DFT results

[hybrid DFT (HSE06)] monoclinic TlSrO2Br (P2_1/m, #11): E_f = -1.64 eV atom⁻¹
[HSE06+D3(BJ)] TaSe2 (P-6m2), I substituting for Se (site 1 of 4), 1 in 24: substitutional energy = 0.00 eV